Computed values

formula, space group, system, theory, remark, result
CaMg5As4, "P-3m1, #164", -, DFT (PBEsol), -, formation energy -0.77 eV/atom
MgBeCd4Se2Te4, "C2, #5", -, HSE06 hybrid DFT, -, computed band gap 1.77 eV
W2Ti2S7Se, "P3m1, #156", +3% (0001) biaxial strain, r2SCAN+D3(BJ), -, "density of states within about 0.4 eV of the Fermi level 0.306 states/eV per atom; energy relative to the unstrained cell 25.84 meV/atom; mean in-plane stress, positive in tension 6.958 GPa"
Sc2O2Se, "P-3m1, #164", -, GAM, -, volume 14.9 Å³/atom
Ir2B3, "P63/mmc, #194", -, r2SCAN meta-GGA, -, formation energy -0.15 eV/atom
Sn5Ge2Si3, Imm2, -, DFT (PBEsol), without LO-TO splitting, highest zone-center phonon frequency 395 cm-1
Cs3AuC4N4, "R3c, #161", -, r2SCAN meta-GGA, -, density 3.817 g/cm³; mean distance to the nearest neighbour 1.755 Å; lattice constant a 10.43 Å; lattice constant c 19.40 Å; mean distance from the Cs site to its 8 nearest neighbours 3.370 Å
HfCu4Ga, "F-43m, #216", -, r2SCAN meta-GGA, -, "density of states within about 0.2 eV of the Fermi level 0.533 states/eV per atom; Drude plasma energy (mean over directions) 4.149 eV; resistivity times mean free path, ρλ (mean over directions) 11.54 10⁻¹⁶ Ω m²"